Calculated properties

## Ca$_{4}$SbTe$_{2}$Cl [I4/mmm]
DFT-PBEsol results
Debye temperature from elastic constants: 255.9 K

## Ga$_{4}$N$_{3}$P [Cm]
PET-OMAD-S (machine-learned potential) results
Debye temperature from elastic constants: 489.9 K

## SrMgOTe [P6$_{3}$mc]
vdW-DF2 results
Debye temperature from elastic constants: 266.5 K

## Y$_{2}$PdZnO$_{6}$ [R$\bar{3}$]
DFT-r2SCAN results
Debye temperature from elastic constants: 389.6 K

## PbH$_{2}$CdO$_{2}$Cl$_{2}$ [P3m1]
DFT-PBEsol results
Debye temperature from elastic constants: 194.1 K

## GaAl$_{3}$N$_{3}$P [Amm2]
DFT-PBEsol results
Debye temperature from elastic constants: 668.4 K

## Mg$_{2}$BeCd$_{3}$Te$_{6}$ [P3m1]
DFT-PBEsol results
Debye temperature from elastic constants: 175.0 K

## HfPbO$_{4}$ [Pmmm]
DFT-PBEsol results
Debye temperature from elastic constants: 392.8 K

## MoWO5 [Amm2]
DFT-PBEsol results
Debye temperature from elastic constants: 526.7 K

## HfNiSi [Pnma]
DFT-PBEsol results
Debye temperature from elastic constants: 449.8 K

## Ba$_{2}$MgSe$_{2}$Cl$_{2}$ [I4/mmm]
DFT-PBEsol results
Debye temperature from elastic constants: 183.7 K

## Na2YAgI5Br [P1]
DFT-PBEsol results
Debye temperature from elastic constants: 100.2 K

## Ca$_{2}$ScWO$_{6}$ [C2/m]
DFT-PBEsol results
Debye temperature from elastic constants: 546.9 K

## Sr$_{2}$Cd$_{4}$AlInSi$_{2}$ [C2]
DFT-PBEsol results
Debye temperature from elastic constants: 278.1 K

## MgHgGe$_{2}$P$_{4}$ [I$\bar{4}$]
DFT-PBEsol results
Debye temperature from elastic constants: 320.5 K

## Ba$_{2}$AgP [R$\bar{3}$m]
DFT-PBEsol results
Debye temperature from elastic constants: 162.8 K